Simulation summary

O at the Σ9 (111)/(-1-15)[1-10] asymmetric tilt grain boundary in fcc Cu, interstitial dopant, areal concentration 3.01×10¹⁸ m⁻²
functional: PBEsol + Landauer transport
remark: the same calculation in r2SCAN missed its lab check on pure metals' clean boundaries; a lower structure may exist; may not be converged
additional specific resistance due to the solute: 0.357 fΩ m²
area-normalized resistance: 0.501 fΩ m²
mean electron reflection probability for incidence from the (111) grain: 35.5 %
mean electron reflection probability for incidence from the (-1-15) grain: 36.5 %
Landauer conductance per unit area: 0.7189 ×10¹⁵ S/m²

wurtzite GaN [P63mc], interstitial Ir, charge +1, atom: N with 1 Ir at 1.81 Å and 2 Ga at 1.87 to 1.94 Å, 1.8 Å from the defect
functional: r2SCAN ΔSCF
remark: such values missed their lab check
N 1s initial-state CLS vs. defect-free bulk: 1.01 eV

freestanding ZnO thin film with (10-10) orientation and 6 cation layers derived from the wurtzite structure (P63mc), double-sided adsorption, 2 HF per side per (2×1) cell of 34 Å²
functional: one-shot HSE06 on r2SCAN+rVV10 orbitals and geometries
remark: not checked against measurements; sensitive to the arrangement of H; the k-mesh can miss a band edge
ionisation potential averaged over the two faces: 9.21 eV
average electron affinity (EA) of the top and bottom surfaces: 6.28 eV
calculated bandgap (counting any surface states): 2.93 eV

bare (110) face of tungsten, tetrakis(dimethylamido)hafnium adsorbed on a full inhibitor layer of ethanol (bound by EtOH → C2H5O* + ½ H2; 6.7 per nm²), less one molecule per cell,, surface cell area 1.48 nm², p = 10 Pa
functional: transition-state theory on rev-vdW-DF2//r2SCAN+rVV10
remark: not checked against measurements; its electronic state is in doubt; the reference layer relaxed to a lower form; with estimated vibrations
log₁₀ of the equilibrium fractional surface coverage of the undissociated molecule at 250 °C, reactions excluded: -10.7